[PBEsol ΔSCF on r²SCAN+rVV10 geometries] clean AlN(10-10) surface, surface Al atom (bonded to 3 N, and to F of the adsorbate; 0.2 Å above the adsorbate-free surface's top heavy atom) beside reacted NF3 (split into N (on N) and 3 × F (on Al)), coverage 1.08 per nm² (remark: its lab check passed, but had no case like this; its calibration, in a metal, may not carry over; other products may be lower): BE(Al 2p3/2) relative to E_vac of the surface prior to adsorption (single-line experimental calibration) = 77.27 eV
[r²SCAN ΔSCF on r²SCAN+rVV10 geometries] clean α-Al2O3(0001), surface Al atom (bonded to H and 3 O; 0.6 Å above the adsorbate-free surface's top heavy atom; one of 2 alike) beside reacted SiH2 (split into Si (on O) and 2 × H (on Al)), coverage 0.73 per nm² (remark: its lab check passed, but had no case like this; its calibration, in a metal, may not carry over; other products may be lower): BE(Al 2p3/2) relative to E_vac of the surface prior to adsorption (single-line experimental calibration) = 77.79 eV
[r²SCAN ΔSCF on r²SCAN+rVV10 geometries] clean RuAl(110) surface, surface Al atom (bonded to 6 Ru and 2 Al, and to N and Si of the adsorbate; 0.2 Å above the adsorbate-free surface's top heavy atom) beside reacted SiH2(NMe2)2 (split into C4H12N2Si (on Al and Ru) and 2 × H (on Ru)), coverage 1.00 per nm² (remark: its lab check passed, but had no case like this; its calibration, in a metal, may not carry over; other products may be lower): aluminum 2p3/2 electron binding energy below the Fermi level after calibration against a single experimental peak = 72.26 eV
[r²SCAN ΔSCF on r²SCAN+rVV10 geometries] clean NiAl(110) surface, surface Al atom (bonded to 6 Ni and 4 Al, and to C of the adsorbate; 0.1 Å below the adsorbate-free surface's top heavy atom; one of 2 alike) beside intact adsorbed C2H2, coverage 1.08 per nm² (remark: its lab check passed, but had no case like this; its calibration, in a metal, may not carry over): aluminum 2p3/2 electron binding energy below the Fermi level after calibration against a single experimental peak = 72.34 eV
[PBEsol ΔSCF on r²SCAN+rVV10 geometries] pristine aluminum (111) substrate, surface Al atom (bonded to 2 Al, and to C, N and Si of the adsorbate; 2.1 Å above the adsorbate-free surface's top heavy atom) beside the adsorbed product of the step SiMe3* → SiMe2* + Me* (earlier: SiMe3(NMe2) dissociates at its bond to NMe2), coverage 0.91 per nm² (remark: its lab check passed, but had no case like this; the product may have lower forms): aluminum 2p3/2 electron binding energy below the Fermi level after calibration against a single experimental peak = 72.59 eV, EB(Al 2p3/2) − EB(substrate Al 2p3/2) = -0.06 eV
[r²SCAN ΔSCF on r²SCAN+rVV10 geometries] amorphous HfO2 with 6.7 OH per nm², Al atom (in C4H10Al; bonded to 2 C, and to 2 O of the surface) of the adsorbed product of the step O-H* + AlEt3 → O-AlEt2* + C2H6, coverage 0.84 per nm² (remark: its lab check passed, but had no case like this; one small patch, and a learned potential made the glass; its calibration, in a metal, may not carry over; the product may have lower forms): BE(Al 2p3/2) relative to E_vac of the surface prior to adsorption (single-line experimental calibration) = 77.03 eV
[HSE06 ΔSCF on r²SCAN+rVV10 geometries] (101) face of alpha-cristobalite SiO2 carrying 4.9 hydroxyls per square nanometre as single silanols, Al atom (in C3H8AlO2; bonded to 2 O, and to 2 O of the surface) of the adsorbed product of the step O-AlMe(OiPr)* + H2O → O-Al(OH)(OiPr)* + CH4 (earlier: AlMe2(OiPr) monomer binds at O-H and loses Me as CH4), coverage 0.61 per nm² (remark: its lab check passed, but had no case like this; its calibration, in a metal, may not carry over; the product may have lower forms): BE(Al 2p3/2) relative to E_vac of the surface prior to adsorption (single-line experimental calibration) = 79.90 eV
[RPBE ΔSCF on r²SCAN+rVV10 geometries] clean C54-TiSi2(001), Al atom (bonded to 3 Cl, and to 2 Si and 2 Ti of the surface) of intact adsorbed AlCl3, coverage 0.64 per nm² (remark: its lab check passed, but had no case like this; the thin slab distorts; the surface is metastable, as it has a lower form; its calibration, in a metal, may not carry over; at best metastable, as a reacted form is lower; a bond of the surface opens): aluminum 2p3/2 electron binding energy below the Fermi level after calibration against a single experimental peak = 74.28 eV